## Sr-Ag compound SrAg5 (space group F-43m), neutral silver vacancy (V_Ag) (16-fold site), periodic cell with 24 atoms
HSE12 results
average DOS within approximately ±0.4 eV of the Fermi level: 0.282 states/eV per atom

## strontium calcium zirconium nitride Sr3CaZr4N8 (space group C2/m)
r²SCAN-L results
remark: doubtful: it includes the strain energy of another functional's geometry
E_f: -1.32 eV/atom

## Mn-Co-Ni compound MnCo3Ni3 (space group P63/m)
MEAM (force field) results
arithmetic mean of the Voigt and Reuss shear moduli: 83.77 GPa
E_Hill: 219.5 GPa
elastic tensor component C11: 316.7 GPa
elastic tensor component C12: 145.6 GPa
elastic tensor component C13: 124.1 GPa
elastic tensor component C33: 315.5 GPa

## G-phase Al16Ni7Ti6, cadmium-for-aluminum substitution (Cd_Al) (12-fold site), sublattice concentration 1/16
DFT-LDA results
average DOS within approximately ±0.4 eV of the Fermi level: 0.464 states/eV per atom

## Ta3NbZn12 (space group P-6m2)
GGA-PBEsol results
bulk elastic modulus: 119 GPa

## La2RuZn3 (space group R-3m), neutral Zn vacancy, 24-atom cell, from the pure elements
BEEF-vdW results
remark: doubtful: it includes the strain energy of another functional's geometry
formation energy E_f: 1.38 eV

## Ga2Se2Te (space group I41md), Hg substituting for Ga, 1 in 16
DFT-LDA results
remark: doubtful
net spin magnetization integrated over the cell: 0.440 μB
maximum local spin moment: 0.066 μB

## sodium lithium lanthanum phosphide NaLi2LaP2 (space group P-3m1)
PET-MAD-S 1.6+D3(BJ) (machine-learned potential) results
cell volume per atom: 18.5 Å³ per atom

## Ba-Ca-Pt compound BaCaPt (space group P4/nmm), (100) facet, thickness t = 11.8 Å
HSE results
remark: doubtful: it includes the strain energy of another functional's geometry
surface energy σ: 0.40 J m⁻²

## ScRuCoP2 (space group I-4m2), (100) surface, 7.6 Å film
r²SCAN results
average DOS within approximately ±0.2 eV of the Fermi level: 0.592 states/eV per atom

## NbSnPt2S8 (space group C2/m)
HSE12s results
remark: doubtful: the average over energy may be far from the value at the Fermi level itself, and can even change the other way
average DOS within approximately ±0.4 eV of the Fermi level: 0.166 states/eV per atom

## NiAs-type magnesium telluride (space group P63/mmc), silicon-for-tellurium substitution (Si_Te), sublattice concentration 1/24
HSEsol results
calculated width of the largest electronic gap close to EF: 0.878 eV
calculated occupied-unoccupied gap: 0.878 eV
net spin magnetization integrated over the cell: 2 μB
maximum local spin moment: 0.379 μB
experimental value: undoped MgTe (phase not stated): band gap 3.5 eV (approximate)

## W-Mo compound W8Mo (space group I4/mmm)
r²SCAN results
a: 9.496 Å
c: 3.170 Å
theoretical density: 18.20 g/cc
average nearest-neighbour interatomic distance: 2.742 Å
minimum distance between any two atoms: 2.741 Å

## Ca2FeReO6 (space group P21/c), (010) surface, 8.3 Å film
r²SCAN results
remark: doubtful
electron affinity: 4.15 eV

## Hf-Au-Al compound Hf3Au2Al (space group Fd-3m), neutral aluminum vacancy (V_Al), vs. pure elements, 24 atoms/cell
GGA-PBEsol results
formation energy E_f: 2.38 eV

## Mg2HfZr3In2 (space group Fmmm)
GGA-PBEsol results
E_f: -0.19 eV/atom

## W-Al compound WAl12 (space group Im-3), iridium-for-tungsten substitution (Ir_W), sublattice concentration 1/4
HSE results
remark: doubtful
substitutional energy: -2.03 eV

## pentaniobium trisilicide (space group P63/mcm), copper-for-silicon substitution (Cu_Si), sublattice concentration 1/12
GGA-PBEsol results
remark: doubtful: the average over energy may be far from the value at the Fermi level itself, and can even change the other way
average DOS within approximately ±0.4 eV of the Fermi level: 0.731 states/eV per atom

## gadolinium scandium germanide GdScGe (space group I4/mmm), (100) facet, thickness t = 4.2 Å
HSE results
WF: 3.08 eV

## Pt-Ni-Al compound PtNi3Al4 (space group I4/mmm), (100) facet, thickness t = 4.1 Å
PET-OMat-S (machine-learned potential) results
surface energy σ: 1.46 J m⁻²

## hafnium tin selenide HfSn2Se6 (space group P-31m), two-dimensional structure, 2 layers thick
HSE06+D3 results
calculated min. direct gap: 1.309 eV

## chromium diarsenide (space group C2/m), (110) facet, thickness t = 8.8 Å
GGA-PBEsol results
remark: doubtful
surface energy σ: 1.17 J m⁻²

## UCuAs2 (space group P4/nmm), Ni substituting for Cu, 1 in 8
PBEsol+SOC results
average DOS within approximately ±0.4 eV of the Fermi level: 1.388 states/eV per atom
net spin magnetization integrated over the cell: 12.82 μB
maximum local spin moment: 1.543 μB
magnitude of the largest atomic orbital magnetic moment: 2.040 μB

## hafnium gallium nitride Hf3GaN2 (space group P63/mmc), carbon-for-nitrogen substitution (C_N), sublattice concentration 1/16
r²SCAN+SOC results
remark: doubtful: it includes the strain energy of another functional's geometry
substitutional energy: 1.29 eV

## Ag-Cu compound Ag5Cu (space group Amm2)
GGA-PBEsol results
average DOS within approximately ±0.2 eV of the Fermi level: 0.292 states/eV per atom
arithmetic mean of the Voigt and Reuss shear moduli: 32.52 GPa
E_Hill: 89.66 GPa
Hill-averaged Poisson ratio: 0.379
polycrystalline longitudinal elastic wave velocity vl: 3.981 km/s
polycrystalline transverse sound velocity: 1.759 km/s

## Sc2Cr2CSi2 (space group C2/m), neutral Si-on-C antisite, 28-atom cell, from the pure elements
DFT-LDA results
remark: doubtful: it includes the strain energy of another functional's geometry
formation energy E_f: 1.67 eV

## MgY3Pd4 (space group P4/mmm), neutral B interstitial, 32-atom cell, from the pure elements
GGA-PBEsol results
formation energy E_f: 1.20 eV

## A15 AuTi3, tungsten-for-gold substitution (W_Au), doped with 6.25% tungsten
r²SCAN results
a: 5.086 Å
average bond length at the dopant site (12 nearest neighbors): 2.814 Å
ΔV/V (per-atom volumes): 0.096 %

## Ir-Zn-Ga compound Ir3Zn2Ga (space group Cmmm), (010) facet, thickness t = 6.4 Å
OFR2 results
remark: doubtful: it includes the strain energy of another functional's geometry
surface energy σ: 2.03 J m⁻²

## C2N2SSc8Se3 (space group C2/m)
PET-OMAD-S (machine-learned potential) results
polycrystalline transverse sound velocity: 4.457 km/s
Debye temperature derived from elastic moduli: 592.9 K

## NpO5Se, nitrogen-for-oxygen substitution (N_O) (site 3 of 3) in a sheet, doped with 10% nitrogen
LDA+U results
remark: doubtful
calculated width of the largest electronic gap close to EF: 2.067 eV

## Ge15Si (space group P1), neutral Ge vacancy (site 8 of 15), 32-atom cell, Ge-rich
HSE results
remark: doubtful: it includes the strain energy of another functional's geometry
formation energy E_f: 2.88 eV